Computed values

At the r²SCAN level, BaPd$_{2}$PtAs$_{2}$ (I4/mmm, #139) shows a Ba 5d partial density of states at the Fermi level per eV per Ba atom of 0.30, a Pd 4d partial density of states at the Fermi level per eV per Pd atom of 0.33, a Pt 5d partial density of states at the Fermi level per eV per Pt atom of 0.16, an As 4s partial density of states at the Fermi level per eV per As atom of 0.072 and an As 4p partial density of states at the Fermi level per eV per As atom of 0.45.

At the r²SCAN level, Mg3Zn9Ga2 (Immm) shows a Zn 3d partial density of states at the Fermi level per eV per Zn atom of 0.007, a Ga 4s partial density of states at the Fermi level per eV per Ga atom of 0.062 and a Ga 4p partial density of states at the Fermi level per eV per Ga atom of 0.34.

At the r²SCAN+rVV10 level, Eu$_{4}$P$_{2}$I$_{3}$ (P-3m1, #164) shows a Eu 5d partial density of states at the Fermi level per eV per Eu atom of 0.12, a Eu 4f partial density of states at the Fermi level per eV per Eu atom of 2.67, a P 3p partial density of states at the Fermi level per eV per P atom of 0.21 and an I 5p partial density of states at the Fermi level per eV per I atom of 0.065.

At the r²SCAN level, Sc$_{3}$RhPt$_{2}$ (Cmmm, #65) shows a Sc 3d partial density of states at the Fermi level per eV per Sc atom of 0.45, a Rh 4d partial density of states at the Fermi level per eV per Rh atom of 0.58 and a Pt 5d partial density of states at the Fermi level per eV per Pt atom of 0.29.

According to r²SCAN, SrPdAs (I4$_{1}$md, #109) has a Sr 4d partial density of states at the Fermi level per eV per Sr atom of 0.20, a Pd 4d partial density of states at the Fermi level per eV per Pd atom of 0.33, an As 4s partial density of states at the Fermi level per eV per As atom of 0.017 and an As 4p partial density of states at the Fermi level per eV per As atom of 0.55.

At the r²SCAN level, Ag5Mg3F12 (P-62m) shows an Ag 4d partial density of states at the Fermi level per eV per Ag atom of 1.21 and a F 2p partial density of states at the Fermi level per eV per F atom of 0.19.

At the r²SCAN level, Ti$_{2}$MoS$_{4}$ (C2/m, #12) shows a Ti 3d partial density of states at the Fermi level per eV per Ti atom of 0.73, a Mo 4d partial density of states at the Fermi level per eV per Mo atom of 0.54 and a S 3p partial density of states at the Fermi level per eV per S atom of 0.056.

According to r²SCAN, CaAu$_{2}$SnGe (P4/nmm, #129) has a Ca 3d partial density of states at the Fermi level per eV per Ca atom of 0.26, an Au 5d partial density of states at the Fermi level per eV per Au atom of 0.11, a Sn 5s partial density of states at the Fermi level per eV per Sn atom of 0.095, a Sn 5p partial density of states at the Fermi level per eV per Sn atom of 0.36, a Ge 4s partial density of states at the Fermi level per eV per Ge atom of 0.043 and a Ge 4p partial density of states at the Fermi level per eV per Ge atom of 0.55.